Computed values

CaPb₂SnTe₄ (P4/mmm, tetragonal) | DFT-PBEsol | elastic constant C13: 6.87 GPa | elastic constant C33: 113.7 GPa | elastic constant C44: 13.83 GPa | Hill-averaged Poisson ratio: 0.254 | polycrystalline longitudinal sound velocity: 3.374 km s⁻¹ | transverse acoustic velocity vT in polycrystalline form: 1.938 km s⁻¹
Ba₃Se₂Te (P3̄m1, trigonal) | N12 | elastic constant C13: 24.81 GPa | elastic constant C33: 53.59 GPa | elastic constant C44: 26.36 GPa | Hill-averaged Poisson ratio: 0.257 | polycrystalline longitudinal sound velocity: 3.457 km s⁻¹ | transverse acoustic velocity vT in polycrystalline form: 1.977 km s⁻¹